{"formula": "gas-phase reaction Al(CH3)I2 → AlI2 + CH3", "xc": "ωB97M-V//PBE0-D3(BJ)", "remark": "not checked against measurements", "reaction enthalpy at 298 K [kJ/mol]": 340.2}
{"formula": "gaseous BCl2(NCO)⁻", "case": "doublet, anion of: dichloro(isocyanato)borane", "xc": "ωB97X-D3(BJ)", "Hirshfeld charge on B [e]": -0.05, "per-atom Cl Hirshfeld charge [e]": -0.27, "Hirshfeld charge on the isocyanato ligand [e]": -0.41, "Hirshfeld ρs(B)": 0.62, "spin population (Hirshfeld) of each chlorine atom": 0.10, "Hirshfeld spin population on the isocyanato ligand": 0.17}
{"formula": "amorphous InGaZnO₄", "case": "O atom (of a hydroxyl; neighbours Ga at 1.84 Å (which has 4 O), In at 2.13 Å (5 O); H at 1.055 Å; 1.05 Å from the defect) at an O vacancy holding two H (charge +2; as one H on metal and a hydroxyl; the missing O was bonded to 3 In; nearest metals In at 2.0 Å, In at 2.1 Å, In at 2.3 Å, Zn at 3.1 Å and In at 3.2 Å)", "xc": "HSE06 on r2SCAN geometries", "remark": "such values missed their lab check; a learned potential made the glass", "¹⁷O NMR quadrupolar coupling parameter C_Q [MHz]": 5.81, "quadrupolar asymmetry": 0.11}
{"formula": "Si(111), with one H on each top Si atom", "case": "etch step (*Si)3Si(NH2) + H2O(g) → (*Si)2Si(NH2)(OH) + *SiH (H2O breaking the Si-Si back bond), 1.15 nm² cell", "xc": "r2SCAN+rVV10", "remark": "not checked against measurements", "reactant adsorption energy (negative if bound) [eV]": -0.28, "E_rxn (product minus isolated reactants) [eV]": -0.02}
{"formula": "amorphous In-Ga-Zn-O (In:Ga:Zn = 2:1:1)", "case": "O atom (bonded to 2 In, 1 Ga and 1 Zn; 2.99 Å from the defect) at interstitial H (charge +1; as a hydroxyl; nearest metals Ga at 2.5 Å, Zn at 2.6 Å, In at 2.7 Å, Zn at 2.8 Å and In at 3.0 Å)", "xc": "HSE06 on r2SCAN geometries", "remark": "such values missed their lab check; a learned potential made the glass; includes a lasting rearrangement of the glass", "¹⁷O NMR quadrupolar coupling parameter C_Q [MHz]": 2.51}
{"formula": "Ir(111), with a quarter layer of O in fcc hollows (2×2)", "case": "surface O atom (bonded to 3 Ir, and to Al of the adsorbate; 0.1 Å above the adsorbate-free surface's top heavy atom) beside intact adsorbed AlMe2(OiPr), coverage 0.98 per nm²", "xc": "r2SCAN on r2SCAN+rVV10 geometries", "remark": "at best metastable, as a reacted form is lower", "ground-state partial charge on O from Bader analysis [e]": -1.10, "net Bader charge of the core-ionized oxygen atom, core-hole charge included [e]": -0.79}
{"formula": "α-quartz SiO₂", "sg": "P3₂21", "case": "complex of an interstitial F atom and F replacing O, charge -1, spin 1/2, about C1 symmetry, nucleus: F with 1 Si at 1.74 Å, part of the defect, 2.19 Å from the atom with the most spin", "xc": "r2SCAN on HSE06 geometries", "remark": "this charge is never the stable one; in a test radical the isotropic part was over 25% off the all-electron value", "¹⁹F isotropic hyperfine interaction A_iso [MHz]": 552, "anisotropic ¹⁹F hyperfine constant b (A∥ = a + 2b) [MHz]": 167}
{"formula": "hydroxylated α-Al2O3(0001), with 15.3 bridging OH per nm²", "case": "band of the bend of OH bonded to two Al (the 2nd highest in wavenumber of 3 such; 2 modes per cell) at the reacting site before the step O-H* + SiMe3(NMe2) → O-SiMe3* + HNMe2, 1.4 nm² cell", "xc": "DFT-PBEsol", "remark": "such values missed their lab check in r2SCAN+rVV10; less sure, as it couples to atoms that were held", "harmonic freq. (intensity-weighted avg.) [cm^-1]": 778}
{"formula": "ZrO₂(-111) (monoclinic, hydroxylated, bridging OH at 4.5 nm⁻²)", "case": "N atom (in C6H18N3Zr; bonded to 2 C and Zr) of the adsorbed product of the step O-H* + Zr(NMe2)4 → O-Zr(NMe2)3* + HNMe2, coverage 0.75 per nm²", "xc": "r2SCAN ΔSCF on r2SCAN+rVV10 geometries", "remark": "its lab check passed, but had no case like this; the product may have lower forms", "N 1s core-electron binding energy (CEBE) from the adsorbate-free substrate's vacuum level on a scale anchored to one measured line [eV]": 402.27}
{"formula": "Hf1 O4 Zr1", "sg": "P2₁", "case": "interstitial Mg atom, an ordered alloy", "xc": "DFT (r2SCAN)", "nearest-neighbour distance dNN of Mg (neighbour: O), charge +1 [Å]": 1.90, "nearest-neighbour distance dNN of Mg (neighbour: O), charge 0 [Å]": 1.88}
{"formula": "H interstitial near the SiO₂–Si(110) interface", "case": "0.2 Å into the Si from interface 1, bonded to 1 Si at charge +1, bonded to 1 Si at charge -1, Fermi level at the VBM of Si, against H2 molecules", "xc": "HISS", "remark": "one site in one model; not checked against measurements", "formation energy, charge state +1 [eV]": 0.02, "formation energy, charge state 0 [eV]": 1.64}
{"formula": "B3 Ni4", "sg": "Pnma", "xc": "rev-vdW-DF2", "remark": "not checked against measurements", "formation free energy at 200 °C including harmonic vibrational contributions [eV atom⁻¹]": -0.299, "formation free energy at 300 °C including harmonic vibrational contributions [eV atom⁻¹]": -0.301, "formation free energy at 400 °C including harmonic vibrational contributions [eV atom⁻¹]": -0.304}
{"formula": "polar orthorhombic (Pca21) ZrO₂ with Ce on 12.5% of the cation sites", "case": "(001) film at 0% biaxial strain, one quasi-random Zr28Ce4O64 cell, single domain, axis 1 the long one and 3 along the polarization as counted from fluorite", "xc": "DFT (LDA)", "remark": "not checked against measurements", "effective piezoelectric coefficient d33,f of a clamped film along the film normal [pm/V]": -5.02}
{"formula": "2H-WSe₂", "case": "In replacing W", "xc": "r2SCAN+rVV10 with HSE06 band edges", "remark": "this method missed its lab check", "(-/0) thermodynamic transition level above the valence band edge [eV]": 0.64, "(-/0) thermodynamic transition level below the conduction band edge [eV]": 0.87, "(2-/-) thermodynamic transition level above the valence band edge [eV]": 1.11, "(2-/-) thermodynamic transition level below the conduction band edge [eV]": 0.39}
{"formula": "R3m phase of InGaZnO₄ with germanium impurities occupying 6.25% of the zinc lattice sites (7.7×10²⁰ per cm³)", "case": "crystal with Ga and Zn in separate layers, periodic array of neutral dopants, at the undoped r2SCAN lattice, no spin-orbit coupling", "xc": "LAK on r2SCAN geometries", "remark": "not checked against measurements", "calculated undoped band-gap energy Eg0 [eV]": 1.978}
{"formula": "hydrogenated amorphous silicon (a-Si:H) containing 10% hydrogen (H₁₂Si₁₀₈ supercell)", "case": "reaction Si-H + H2 → Si-H + H2 of one molecule with one Si-H bond, at one 1.5 Å bond picked as typical, with the attacked Si bonded to H at 1.50, Si at 2.38, Si at 2.39 and Si at 2.41 Å, and the leaving H to 1 Si, in the product", "xc": "r2SCAN+rVV10", "remark": "a learned potential made the glass", "partial charge of the attacked silicon from Bader analysis [e]": 0.61, "Bader charge q of the attacking H from the incoming molecule [e]": -0.64}
{"formula": "(0001) twin in WC-type TaN", "xc": "RPBE", "remark": "not checked against measurements; may not be converged", "work of separation [J/m²]": 6.40}
{"formula": "W substituting for In near the a-Al₂O₃/a-In₃GaZn₂O₈ interface", "case": "6.5 Å into the amorphous In3GaZn2O8 from interface 1", "xc": "HISS", "remark": "one site in one model; shallow levels aren't counted", "most stable defect charge state with the Fermi energy at the amorphous In₃GaZn₂O₈ valence-band edge [e]": 3, "stable charge state at the CBM of amorphous In₃GaZn₂O₈ [e]": 2}
{"formula": "Ti at the Al(111)/Ti-terminated TiN(111) coincidence interface", "case": "one solute atom per 0.90 nm², matched at 13:12 surface cells, rotated by 16.1°, TiN strained by -1.7% and -1.7%", "xc": "DFT (r2SCAN)", "remark": "not checked against measurements; an idealized interface, with no sites tried inside the TiN; may depend on the cell's size; the fracture surfaces are metastable; the conductor would break within itself first", "fracture-surface segregation energy of a solute from a substitutional site in bulk Al to the TiN fracture surface, negative if bound [eV]": 1.70}
{"formula": "Sb atom inserted into amorphous InGaZnO₄", "case": "Fermi level at mid-gap", "xc": "HSE06 on r2SCAN geometries", "remark": "not checked against measurements; a learned potential made the glass; the cell was lower at charge +3 and +4, which isn't counted", "energetically favoured charge state [e]": 5}
{"formula": "amorphous In-Ga-Zn oxide (In:Ga:Zn = 1:3:6)", "case": "O atom (bonded to 3 Zn; 3.41 Å from the defect) at an O vacancy (charge 0; the missing O was bonded to 2 Ga and 2 Zn; nearest metals Ga at 1.4 Å, Ga at 1.6 Å, Zn at 2.1 Å, Zn at 2.5 Å and Zn at 3.3 Å)", "xc": "LAK on r2SCAN geometries", "remark": "such values missed their lab check; a learned potential made the glass", "¹⁷O NMR quadrupolar coupling parameter C_Q [MHz]": 4.00}
{"formula": "reaction Al(CH3)* → Al* + CH3* on Al-terminated Al3Ta(110)", "xc": "r2SCAN+rVV10//rev-vdW-DF2", "remark": "this method puts whole depositions too far uphill", "reaction energy E_rxn, non-interacting separate adsorbates [eV]": 0.07}
{"formula": "amorphous In-Ga-Zn-O (In:Ga:Zn = 5:1:3)", "case": "O atom (bonded to 1 In, 1 Ga and 1 Zn; to 2 In, 1 Ga and 1 Zn without the defect; 1.54 Å from the defect) at interstitial H (charge -1; as a hydroxyl; nearest metals Ga at 2.4 Å, Ga at 2.6 Å, Zn at 2.6 Å, In at 2.7 Å and In at 2.8 Å)", "xc": "DFT (r2SCAN)", "remark": "such values missed their lab check; a learned potential made the glass; it may ionize in a larger cell; metals trap two of the electrons, and in HSE06 such forms are almost never as stable as charge +1; includes a lasting rearrangement of the glass", "¹⁷O NMR quadrupolar coupling parameter C_Q [MHz]": -2.92, "quadrupolar asymmetry": 0.60}
{"formula": "amorphous In-Ga-Zn-O (In:Ga:Zn = 1:1:4)", "case": "O atom (bonded to 1 Ga and 3 Zn; 3.53 Å from the defect) at interstitial H (charge -1; as H on metal; nearest metals Zn at 1.7 Å, Zn at 1.8 Å, Zn at 2.4 Å, Zn at 2.6 Å and Zn at 2.6 Å)", "xc": "LAK on r2SCAN geometries", "remark": "such values missed their lab check; a learned potential made the glass; usually not the lowest form at this charge", "¹⁷O NMR quadrupolar coupling parameter C_Q [MHz]": -2.36}